Simulation summary

Task: estimate the PBEsol on HSE06 geometries result for Cu on Si's site in 4H-SiC (space group P63mc) (4H polytype, charge +1, spin 1, on the hexagonal site of Si, about C1 symmetry, nucleus: C with 3 Si at 1.87 Å and 1 Cu at 2.02 Å, with the most spin, mean of 2 alike).
Answer: isotropic HFCC for ¹³C 18.2 MHz, ¹³C anisotropic hyperfine parameter b (A∥ = a + 2b) 13.7 MHz and spin density integrated over the atom's Voronoi cell 0.320 electrons